Simulation summary

Al vacancy on Al-terminated A15 Mo3Al(111), without reconstruction, thermodynamically most stable termination | RPBE (remark: not checked against measurements; its lowest form is Al vacancy plus Al on Mo's site plus Mo on Al's site; uses lower magnetic states in which it wasn't relaxed; this ideal face wouldn't be stable in equilibrium) | E_f,eff (300 °C, stoichiometric bulk reference): 0.40 eV